Calculated properties

Q: What does WC give for a (1 0 0)-oriented surface of dihafnium silicide [I4/mcm] (film 12.9 angstroms in thickness) (remark: doubtful: it includes the strain energy of another functional's geometry)?
A: The surface energy σ is 2.95 J/m^2.

Q: What does PBE give for a neutral vacant In site in silver indium telluride [R3m] (pure-element reservoirs, 28-atom supercell)?
A: The E_form is 1.49 eV.

Q: What does PBE give for a neutral Cu vacancy in Mg3Cu2As2Te [P4/mmm] (32-atom cell)?
A: The DOS within ~0.4 eV of EF is 0.313 states/eV per atom.

Q: What does r2SCAN give for a (1 0 0)-oriented surface of VReSi4 [C2/m] (film 19.1 angstroms in thickness) (remark: doubtful: it includes the strain energy of another functional's geometry)?
A: The surface energy σ is 2.54 J/m^2.

Q: What does LDA give for a (0 0 1)-oriented surface of KFeCl3 [Pnma] (film 7.1 angstroms in thickness)?
A: The CBM depth below vacuum is 4.08 eV.

Task: estimate the PBEsol result for a (1 0 0)-oriented surface of WTiO4 [I-4m2] (film 7.8 angstroms in thickness) (remark: doubtful).
Answer: DOS within ~0.2 eV of EF 0.133 states/eV per atom

Task: estimate the LDA result for a neutral vacant N site (next to 1 Ga and 3 In) in InGaAlN3 [Cm] (pure-element reservoirs, 36-atom supercell) (remark: doubtful: it includes the strain energy of another functional's geometry).
Answer: E_form 2.32 eV

Q: What does PET-OMat-S (machine-learned potential) give for Ag replacing Mg in MgW [Cmmm] ((010)-oriented, in-plane biaxial strain of -1%, 1 of 18 sites doped)?
A: The substitutional energy is 0.04 eV.

Task: estimate the LDA result for a (1 0 0)-oriented surface of NiPdGe2 [Pmn21] (film 7.1 angstroms in thickness).
Answer: electron work function 4.77 eV

Task: estimate the PBE result for Ti replacing Zr (site 1 of 2) in Zr2VN3 [P-3m1] (x_Ti = 25%).
Answer: DOS within ~0.4 eV of EF 0.574 states/eV per atom, total spin moment per cell 0.002 μ_B and highest spin magnetic moment among all atomic sites 0.020 μ_B

Q: What does r2SCAN+D4 give for an isolated sheet of antimony(III) telluride [Pnma] (1L nanosheet)?
A: The E_vac − E_VBM is 4.95 eV.

Task: estimate the r2SCAN result for InGaO3 [R32] (remark: doubtful: it includes the strain energy of another functional's geometry).
Answer: ΔHf -1.90 eV per atom

Task: estimate the PBE result for a neutral vacant Sn site in cubic triniobium tin (in the tin-rich limit, using a cell of 32 atoms).
Answer: E_form 4.34 eV

Task: estimate the PBE result for a neutral Ta vacancy in ferroelectric LiTaO3 [R3c] (40-atom cell, from the pure elements).
Answer: E_form 18.14 eV

Task: estimate the PBE result for a neutral vacant La site in a sheet of LuLaTe6 (32 atoms per supercell) (remark: doubtful).
Answer: electron work function 4.91 eV

Task: estimate the PBEsol result for Al replacing Ni in NiCu2 [Fm-3m] (substituted fraction x = 1/8).
Answer: substitutional energy -0.80 eV

Task: estimate the SevenNet-0 (machine-learned potential) result for HfNbC2 [R-3m].
Answer: volume 11.9 Å³ per atom

Task: estimate the PBEsol result for Pb2LaNbS5O [Pmm2] (remark: doubtful: the cell and its end members may not have kept one structure).
Answer: mixing energy relative to Pb2LaNbO6 and Pb2LaNbS6 in the Pmm2 structure 2.814 meV per atom

Q: What does r2SCAN give for Au substituting for Hg in MgHgIn4S8 [F-43m] (1 in 4)?
A: The substitutional energy is 1.44 eV.

Q: What does PBEsol give for a neutral Sn-on-Au antisite (next to 9 Au and 3 Sn) in zeta′-Au5Sn (24 atoms per supercell) (remark: doubtful)?
A: The DOS within ~0.4 eV of EF is 0.288 states/eV per atom.

Q: What does r2SCAN give for a (11-20)-oriented surface of Al4PAs2Sb [R3m] (film 4.1 angstroms in thickness) (remark: doubtful: it includes the strain energy of another functional's geometry)?
A: The surface energy σ is 0.61 J/m^2.

Q: What does HSE06 give for a (1 1 0)-oriented surface of B1 calcium telluride (film 11.1 angstroms in thickness)?
A: The E_vac − E_VBM is 4.63 eV.

Task: estimate the LDA result for a (0 0 1)-oriented surface of epsilon-FeSi-type nickel monosilicide (film 11.2 angstroms in thickness) (remark: doubtful: it includes the strain energy of another functional's geometry).
Answer: surface energy σ 1.14 J/m^2

Q: What does r2SCAN give for P replacing S in ordered PbS0.5Se0.5 [R-3m] (x_P = 25%)?
A: The length of lattice vector a is 4.271 Å, the c-axis lattice parameter is 20.98 Å, the mean dopant-site bond length (CN = 6) is 2.943 Å and the relative change in volume per atom is -1.499 %.